formula	system	method	remark	Ga 2p3/2 BE (vs. E_vac of the adsorbate-free surface, one-point calibration to experiment) [eV]
amorphous InGaZnO4 with 6.9 OH per nm²	surface Ga atom (bonded to 4 O, and to N of the adsorbate; 1.0 Å below the adsorbate-free surface's top heavy atom) beside intact adsorbed SiH3(NMe2), coverage 0.86 per nm²	PBEsol ΔSCF on r2SCAN+rVV10 geometries	its lab check passed, but had no case like this; one small patch, and a learned potential made the glass; the surface is metastable, as it has a lower form; partly dissociated, with a bond stretched by over 18%; its calibration, in a metal, may not carry over	1121.71